{"compound": "TiCl₄ on hydroxylated m-ZrO₂(1̄11) (2.3 terminal OH, 2.3 bridging OH, 2.3 H₂O per nm²)", "system": "not dissociated, surface concentration 0.75E14 cm-2", "method": "r²SCAN+rVV10", "remark": "partly dissociated, with a bond stretched by over 18%; a bond of the surface opens", "shortest bond from adsorbate Cl to surface Zr [Å]": 2.65, "shortest bond from adsorbate Ti to surface O [Å]": 1.87, "shortest hydrogen bond (O-H···Cl, from the surface's H to the acceptor) [Å]": 2.07, "largest change in Ti-Cl bond length on adsorption [Å]": 0.534}
{"compound": "atomic Cl adsorbed on bare ZrN(100)", "system": "coverage 0.73 per nm²", "method": "r²SCAN+rVV10", "remark": "the program warned about an electronic state", "shortest bond from adsorbate Cl to surface Zr [Å]": 2.50}